Computed values

The (001) surface of cotunnite-type barium fluoride was studied in r2SCAN, where its E<sub>surf</sub> equals 0.52 J m-2. Experiment gives BaF2 (phase not stated) a surface energy of 0.28 J/m² (78 K).